DFT results

## SiH2Cl2 on unpassivated, bare Cu(110), molecular adsorbate, areal density 0.93 nm⁻²
rev-vdW-DF2 results
remark: at best metastable, as a reacted form is lower in r2SCAN+rVV10
shortest adsorbate–surface Si–Cu distance: 2.42 Å